With r²SCAN, we obtain for Al on C's site in 4H-SiC (P63mc) (4H polytype, hexagonal (h) C site, charge +4, 1 unpaired electron, Al relaxed off the site, like an interstitial beside a vacancy) (remark: rough, as its electronic state depends on the k-points) an aluminum–carbon separation (3 closest C atoms neighbouring Al or its initial position) of 2.00 Å, an Al–C stretching force constant for the 3 nearest C atoms among the neighbors of Al and of its initial site of 7.5 eV/Å², an aluminum–silicon separation (2 closest Si atoms neighbouring Al or its initial position) of 2.30 Å, an Al–Si stretching force constant for the 2 nearest Si atoms among the neighbors of Al and of its initial site of 9.9 eV/Å², an Al–Si distance for the 3rd nearest Si atom among the neighbors of Al and of its initial site of 2.36 Å and a k_stretch(Al–Si) for the 3rd closest Si to Al among those adjacent to it or to its initial site of 8.1 eV/Å².